| compound | space group | expt. | theory | remark | result |
|---|---|---|---|---|---|
| Sn3Si5 | R3 | - | r2SCAN | - | density ρ 4.512 g/cm3; mean distance to the closest neighbouring atom 2.477 Å; lattice constant a 10.06 Å; unit-cell edge length c 6.248 Å; mean bond length at the Si site for 4-fold coordination 2.519 Å |
| NaLiO8Cl2 | Amm2 | - | PBE | - | density ρ 2.309 g/cm3; mean distance to the closest neighbouring atom 1.595 Å; unit-cell edge length b 6.817 Å; mean bond length at the Li site for 8-fold coordination 2.498 Å |
| monoclinic Nb<sub>6</sub>O<sub>3</sub>SiC<sub>2</sub> | C2 | - | PBEsol | - | density ρ 7.619 g/cm3; mean distance to the closest neighbouring atom 2.237 Å; lattice constant a 4.273 Å; unit-cell edge length b 10.48 Å; unit-cell edge length c 6.684 Å; ∠(a, c) of the conventional cell 106.8 deg |
| orthorhombic Ga<sub>2</sub>Al<sub>2</sub>ZnCdO<sub>8</sub> | Imm2 | - | PBEsol | - | density ρ 5.650 g/cm3; mean distance to the closest neighbouring atom 1.951 Å; lattice constant a 5.857 Å; unit-cell edge length b 5.973 Å; unit-cell edge length c 8.388 Å; mean bond length at the Ga site for 6-fold coordination 2.002 Å |
| tetragonal SnGeTe<sub>2</sub> | P4/mmm | - | PBEsol | - | density ρ 6.508 g/cm3; mean distance to the closest neighbouring atom 3.054 Å; mean bond length at the Sn site for 6-fold coordination 3.054 Å; mean bond length at the Ge site for 6-fold coordination 3.054 Å |
| cubic ZrRbCsCl<sub>6</sub> | F-43m | - | r2SCAN | - | density ρ 3.111 g/cm3; mean distance to the closest neighbouring atom 2.741 Å; lattice constant a 10.37 Å; mean bond length at the Rb site for 12-fold coordination 3.668 Å; mean bond length at the Cs site for 12-fold coordination 3.668 Å |
| ScGaO3 | P63/mmc | - | PBEsol | - | density ρ 4.914 g/cm3; mean distance to the closest neighbouring atom 1.968 Å; lattice constant a 3.289 Å; unit-cell edge length c 11.73 Å; mean bond length at the Sc site for 6-fold coordination 2.137 Å |
| K3AgCrSeO8 | P3m1 | - | PBE | - | density ρ 3.370 g/cm3; mean distance to the closest neighbouring atom 1.947 Å; lattice constant a 5.981 Å; unit-cell edge length c 7.701 Å; mean bond length at the Cr site for 4-fold coordination 1.663 Å; mean bond length at the Se site for 4-fold coordination 1.683 Å |
| monoclinic VW<sub>2</sub>TiO<sub>8</sub> | Cm | - | PBEsol | - | density ρ 6.856 g/cm3; mean distance to the closest neighbouring atom 1.874 Å; lattice constant a 12.35 Å; unit-cell edge length b 3.859 Å; unit-cell edge length c 6.463 Å; ∠(a, c) of the conventional cell 110.8 deg |
| Al2In2P3As | Amm2 | - | PBEsol | - | density ρ 4.013 g/cm3; mean distance to the closest neighbouring atom 2.433 Å; lattice constant a 4.051 Å; unit-cell edge length b 8.074 Å; unit-cell edge length c 11.42 Å; mean bond length at the In site for 4-fold coordination 2.547 Å |
| orthorhombic AgZn<sub>3</sub> | Imm2 | - | PBEsol | - | density ρ 8.642 g/cm3; mean distance to the closest neighbouring atom 2.695 Å; lattice constant a 2.798 Å; unit-cell edge length b 8.712 Å; unit-cell edge length c 4.793 Å; mean bond length at the Zn site for 12-fold coordination 2.744 Å |
| AlInGa2Cu2O8 | Pm | - | PBE | - | density ρ 5.655 g/cm3; mean distance to the closest neighbouring atom 1.950 Å; lattice constant a 5.677 Å; unit-cell edge length b 3.243 Å; unit-cell edge length c 8.710 Å; ∠(a, c) of the conventional cell 100.9 deg |
| tetragonal Y<sub>2</sub>PBr<sub>3</sub> | P4/mmm | - | PBEsol | - | density ρ 4.315 g/cm3; mean distance to the closest neighbouring atom 2.772 Å; lattice constant a 5.591 Å; unit-cell edge length c 5.522 Å; mean bond length at the Br site for 2-fold coordination 2.772 Å |
| monoclinic Al<sub>3</sub>GaIn<sub>2</sub>SbAs<sub>5</sub> | Cm | - | r2SCAN | - | density ρ 4.735 g/cm3; mean distance to the closest neighbouring atom 2.501 Å; lattice constant a 13.82 Å; unit-cell edge length b 4.170 Å; unit-cell edge length c 11.80 Å; ∠(a, c) of the conventional cell 115.4 deg |
| orthorhombic Sc<sub>6</sub>GaInN<sub>8</sub> | Fmm2 | - | PBE | - | density ρ 4.353 g/cm3; mean distance to the closest neighbouring atom 2.102 Å; lattice constant a 7.386 Å; unit-cell edge length b 9.111 Å; unit-cell edge length c 12.84 Å; mean bond length at the Ga site for 5-fold coordination 2.127 Å |
| monoclinic GeHfSiN<sub>4</sub> | P2<sub>1</sub>/m | - | PBEsol | - | density ρ 6.192 g/cm3; mean distance to the closest neighbouring atom 1.815 Å; lattice constant a 7.868 Å; unit-cell edge length b 3.119 Å; unit-cell edge length c 8.033 Å; ∠(a, c) of the conventional cell 114.2 deg |
| cubic Pb<sub>4</sub>TeSe<sub>3</sub> | Pm-3m | - | r2SCAN | - | density ρ 7.998 g/cm3; mean distance to the closest neighbouring atom 3.140 Å; lattice constant a 6.281 Å; mean bond length at the Te site for 6-fold coordination 3.140 Å; mean bond length at the Se site for 6-fold coordination 3.140 Å |
| HfWO5 | Pm | - | r2SCAN | - | density ρ 8.130 g/cm3; mean distance to the closest neighbouring atom 1.898 Å; lattice constant a 6.380 Å; unit-cell edge length b 3.781 Å; unit-cell edge length c 7.496 Å; ∠(a, c) of the conventional cell 92.02 deg |
| rhombohedral Ga<sub>4</sub>AlSc<sub>3</sub>S<sub>12</sub> | R3 | - | PBE | - | density ρ 3.463 g/cm3; mean distance to the closest neighbouring atom 2.404 Å; lattice constant a 6.323 Å; unit-cell edge length c 34.29 Å; mean bond length at the Sc site for 6-fold coordination 2.570 Å; mean bond length at the Al site for 6-fold coordination 2.441 Å |
| orthorhombic Ni<sub>2</sub>Pt<sub>3</sub>PdCo<sub>2</sub> | Amm2 | - | PBEsol | - | density ρ 15.00 g/cm3; mean distance to the closest neighbouring atom 2.595 Å; lattice constant a 2.665 Å; unit-cell edge length b 14.43 Å; unit-cell edge length c 5.335 Å; mean bond length at the Pt site for 12-fold coordination 2.626 Å |
| rhombohedral Nb<sub>2</sub>LiKO<sub>6</sub> | R3 | - | PBEsol | - | density ρ 4.401 g/cm3; mean distance to the closest neighbouring atom 1.981 Å; mean bond length at the Li site for 6-fold coordination 2.350 Å; mean bond length at the K site for 6-fold coordination 2.683 Å |
| monoclinic Al<sub>3</sub>YP<sub>2</sub>N<sub>2</sub> | Cm | - | PBE | - | density ρ 3.224 g/cm3; mean distance to the closest neighbouring atom 2.080 Å; lattice constant a 12.88 Å; unit-cell edge length b 3.648 Å; unit-cell edge length c 6.163 Å; ∠(a, c) of the conventional cell 112.4 deg |
| Si3Ge2C7 | Cm | - | r2SCAN | - | density ρ 3.832 g/cm3; mean distance to the closest neighbouring atom 1.714 Å; lattice constant a 13.02 Å; unit-cell edge length b 2.820 Å; unit-cell edge length c 7.532 Å; ∠(a, c) of the conventional cell 100.7 deg |
| AgCoAlO3 | Imm2 | - | PBE | not the ground state | density ρ 5.887 g/cm3; mean distance to the closest neighbouring atom 1.970 Å; lattice constant a 3.401 Å; unit-cell edge length b 3.733 Å; unit-cell edge length c 10.74 Å; mean bond length at the Al site for 5-fold coordination 1.863 Å |
| triclinic ZnHgCdTe<sub>3</sub> | P1 | - | PBEsol | - | density ρ 6.587 g/cm3; mean distance to the closest neighbouring atom 2.689 Å; lattice constant a 7.764 Å; unit-cell edge length b 7.768 Å; unit-cell edge length c 7.782 Å; mean bond length at the Cd site for 4-fold coordination 2.805 Å |
| tetragonal scheelite VBiO<sub>4</sub> | - | a = 5.147, c = 11.722 Å (tetragonal scheelite type); VBiO4 (pucherite, Pbcn): density = 6.63 g/cm³ (calculated from unit cell, X-ray) | r2SCAN | - | density ρ 7.036 g/cm3; mean distance to the closest neighbouring atom 1.846 Å; lattice constant a 5.130 Å; unit-cell edge length c 11.62 Å; mean bond length at the Bi site for 8-fold coordination 2.453 Å |
| monoclinic ZrHfSi<sub>2</sub>C<sub>4</sub> | Cm | - | PBEsol | - | density ρ 6.155 g/cm3; mean distance to the closest neighbouring atom 1.954 Å; lattice constant a 21.63 Å; unit-cell edge length b 3.291 Å; unit-cell edge length c 5.804 Å; ∠(a, c) of the conventional cell 102.4 deg |
| trigonal W<sub>3</sub>MoNb<sub>2</sub> | P3m1 | - | PBE | - | density ρ 13.90 g/cm3; mean distance to the closest neighbouring atom 2.777 Å; lattice constant a 4.548 Å; unit-cell edge length c 5.559 Å; mean bond length at the Mo site for 8-fold coordination 2.780 Å; mean bond length at the W site for 8-fold coordination 2.782 Å |
| monoclinic VW<sub>3</sub>O<sub>8</sub> | Cm | - | PBEsol | - | density ρ 8.610 g/cm3; mean distance to the closest neighbouring atom 1.904 Å; lattice constant a 11.88 Å; unit-cell edge length b 3.982 Å; unit-cell edge length c 6.393 Å; ∠(a, c) of the conventional cell 111.3 deg |
| monoclinic SnHfO<sub>4</sub> | C2/m | - | PBE | - | density ρ 6.986 g/cm3; mean distance to the closest neighbouring atom 2.068 Å; lattice constant a 11.43 Å; unit-cell edge length b 3.993 Å; unit-cell edge length c 8.033 Å; ∠(a, c) of the conventional cell 110.5 deg |
| tetragonal SnTiSr<sub>2</sub>O<sub>6</sub> | I4/m | - | PBE | - | density ρ 5.624 g/cm3; mean distance to the closest neighbouring atom 2.114 Å; lattice constant a 5.647 Å; unit-cell edge length c 8.107 Å; mean bond length at the Ti site for 6-fold coordination 1.975 Å; mean bond length at the Sn site for 6-fold coordination 2.075 Å |
| rhombohedral Ta<sub>4</sub>Li<sub>3</sub>NaO<sub>12</sub> | R32 | - | r2SCAN | - | density ρ 7.297 g/cm3; mean distance to the closest neighbouring atom 1.999 Å; lattice constant a 5.260 Å; unit-cell edge length c 27.34 Å; mean bond length at the Li site for 3-fold coordination 2.041 Å; mean bond length at the Na site for 3-fold coordination 2.224 Å |